Computed values

LAK on r2SCAN geometries gives an O atom (bonded to 3 Ga; 3.61 Å from the defect) at an O vacancy holding one H (charge -1; as H on metal; the missing O was bonded to 3 Ga; nearest metals Ga at 1.3 Å, Ga at 1.8 Å, Ga at 2.5 Å, Ga at 3.0 Å and Ga at 3.1 Å) in amorphous Ga2O3 (remark: such values missed their lab check; a learned potential made the glass; metals trap two of the electrons, and in HSE06 such forms are almost never as stable as charge +1) an oxygen-17 quadrupolar coupling C_Q of 5.61 MHz.
PBEsol gives tetragonal TlCu₂Te₂ (I4/mmm) (structure optimized with r2SCAN) an a-axis ρ₀λ figure of merit in the constant-mean-free-path approximation of 18.3 ×10⁻¹⁶ Ω m², a ρλ along the c axis at constant λ of 84.1 ×10⁻¹⁶ Ω m² and a ρλ (constant λ, from direction-averaged σ) of 24.7 ×10⁻¹⁶ Ω m².